Simulation summary

- reaction Ru(C6H6)(tmm)* → Ru(CH2C(CH)CH2)(C6H6)* + H* on Ru(0001), tmm: trimethylenemethane: optB88-vdW//rev-vdW-DF2 (remark: the same calculation in rev-vdW-DF2 missed its lab check) activation barrier relative to the adsorbed reactant 0.66 eV, Ea,app (from the gas-phase reactant) -0.98 eV
- elementary step MoO(OH)Br2* + * → MoO2Br2* + H* on Mo(110): rev-vdW-DF2 (remark: this method missed its lab check) activation barrier relative to the adsorbed reactant 0.49 eV